Sr(BF4)F (No. 15) was studied in r2SCAN + SOC, where its r2SCAN band gap with spin-orbit coupling equals 6.84 eV.

Within r2SCAN + SOC, C6H18N2O10Te2V2 (P21/c) is found to have a r2SCAN band gap with spin-orbit coupling of 3.22 eV.

Ca2SnSe3 (No. 164) was studied in r2SCAN + SOC, where its r2SCAN band gap with spin-orbit coupling equals 1.58 eV.

Within r2SCAN + SOC, Y2HgI6 (P-31m) is found to have a r2SCAN band gap with spin-orbit coupling of 2.12 eV.

W2MoSe6 (No. 156) was studied in r2SCAN + SOC, where its r2SCAN band gap with spin-orbit coupling equals 1.07 eV.

Within r2SCAN + SOC, C11H14O5 (P21) is found to have a r2SCAN band gap with spin-orbit coupling of 3.83 eV.

TlInCr2O8 (P-3m1) was studied in r2SCAN + SOC, where its r2SCAN band gap with spin-orbit coupling equals 3.04 eV.

Within r2SCAN + SOC, Ba3ZrTi2O9 (No. 164) is found to have a r2SCAN band gap with spin-orbit coupling of 2.53 eV.

Ca10VO4(PO4)5F2 (No. 6) was studied in r2SCAN + SOC, where its r2SCAN band gap with spin-orbit coupling equals 4.29 eV.

La2YbSnO6 (No. 148) was studied in r2SCAN + SOC, where its r2SCAN band gap with spin-orbit coupling equals 0.00 eV.

Cs2ZrF6 (No. 164) was studied in r2SCAN + SOC, where its r2SCAN band gap with spin-orbit coupling equals 7.66 eV.

Within r2SCAN + SOC, KSn3Br7 (No. 12) is found to have a r2SCAN band gap with spin-orbit coupling of 2.04 eV.